Simulation summary

1. rock-salt lead sulphide, substitutional Sb on the S site (SbS), 25% Sb: r2SCAN+rVV10 ΔV_atom/V_atom 9.168 %
2. Sr3Mg2 [P4/mbm], Zr substituting for Sr (4-fold site), 1 in 18: r²SCAN ΔV_atom/V_atom -3.193 %
3. perovskite zinc metagermanate [Pnma], substitutional P on the Zn site (PZn), 25% P: r²SCAN (remark: doubtful: the cells may differ in a second way, such as a distortion that only some of them made, so their differences needn't come from the stated change) ΔV_atom/V_atom 10.03 %
4. Bi2Rb [Fd-3m], substitutional Pb on the Bi site (PbBi), 1 in 16: r²SCAN (remark: doubtful: the k-mesh, or the interpolation on it, may be too coarse) ΔV_atom/V_atom 0.372 %
5. In2Au2Co [P3m1], substitutional Li on the Au site (LiAu) (11-fold site), 1 in 12: r²SCAN (remark: doubtful: the cells may be in different spin or electronic states, so their differences needn't come from the stated change) ΔV_atom/V_atom 0.917 %
6. In2AsSb [P1], substitutional Cd on the In site (CdIn) (site 2 of 4), 1 in 16: r²SCAN (remark: doubtful: the k-mesh, or the interpolation on it, may be too coarse) ΔV_atom/V_atom -0.557 %
7. CoMn2Ge [F-43m], substitutional Ru on the Co site (RuCo), 1 in 8: r²SCAN (remark: doubtful: the cells may be in different spin or electronic states, so their differences needn't come from the stated change) ΔV_atom/V_atom -1.329 %
8. BaNi4O8 [R-3m], B substituting for O (site 1 of 2), 1 in 16: r²SCAN ΔV_atom/V_atom 4.064 %
9. Bi2ScLaO6 [R3], substitutional Si on the Bi site (SiBi) (site 2 of 2), 1 in 6: r²SCAN (remark: doubtful: the cells may differ in a second way, such as a distortion that only some of them made, so their differences needn't come from the stated change) ΔV_atom/V_atom -3.748 %
10. TaNa2RbSe4 [I-42m], substitutional As on the Se site (AsSe), 1 in 16: PBEsol (remark: doubtful: the cells may differ in a second way, such as a distortion that only some of them made, so their differences needn't come from the stated change) ΔV_atom/V_atom -1.486 %
11. pyrochlore yttrium ruthenate, substitutional Sn on the Y site (SnY), 1 in 8: PBEsol (remark: doubtful: the cells may be in different spin or electronic states, so their differences needn't come from the stated change) ΔV_atom/V_atom -0.327 %
12. NiPt2Fe [P4mm], substitutional Zn on the Fe site (ZnFe), 1 in 8: r²SCAN ΔV_atom/V_atom 0.150 %
13. MgHf2Zr [P4mm], In substituting for Mg, 1 in 9: r²SCAN (remark: doubtful: the reference from which the result counts may be unsound) ΔV_atom/V_atom -0.698 %
14. Mo3Mg2O8 [P6_3mc], substitutional In on the Mo site (InMo), 1 in 6: r²SCAN (remark: doubtful: the reference from which the result counts may be unsound) ΔV_atom/V_atom 1.817 %
15. Al8Mn4Ca [I4/mmm], substitutional Ni on the Mn site (NiMn), 12.5% Ni: r²SCAN (remark: doubtful) ΔV_atom/V_atom 8.310 %
16. Sn2Pb4SeTe5 [P3m1], substitutional Sb on the Sn site (SbSn) (next to 3 Se and 3 Te), 1 in 6: r²SCAN (remark: doubtful: the cell may not be fully relaxed) ΔV_atom/V_atom 0.325 %
17. AgRb2Br3Cl [Amm2], substitutional Se on the Cl site (SeCl), 12.5% Se: r²SCAN ΔV_atom/V_atom 1.382 %
18. Pb5SSe2Te2 [Cm], substitutional Sn on the Pb site (SnPb) (next to 2 S, 1 Se and 3 Te), 1 in 15: r²SCAN ΔV_atom/V_atom -0.259 %
19. Cs3ReO5 [Cmcm], N substituting for O (site 3 of 3), 1 in 20: HSE06 ΔV_atom/V_atom 0.729 %
20. Mo2MgO5 [Cmcm], substitutional Cl on the O site (ClO) (next to 1 Mg and 3 Mo), 1 in 30: r²SCAN (remark: doubtful: the cells may differ in a second way, such as a distortion that only some of them made, so their differences needn't come from the stated change) ΔV_atom/V_atom 2.057 %
21. gamma-tellurium dioxide [P2_12_12_1], substitutional Be on the Te site (BeTe), 1 in 8: r²SCAN (remark: doubtful) ΔV_atom/V_atom 1.795 %
22. BaLaO [P4/nmm], Se substituting for O, 1 in 8: r²SCAN (remark: doubtful: a reported test of magnetic order or of stability may not show what is said of it) ΔV_atom/V_atom -1.886 %
23. AuLi7N2 [Cmmm], substitutional Si on the N site (SiN), 1 in 12: r²SCAN ΔV_atom/V_atom 0.573 %
24. AgNCO [P2_1/m], substitutional Cl on the O site (ClO), 1 in 8: r2SCAN+D3(BJ) (remark: doubtful) ΔV_atom/V_atom 1.102 %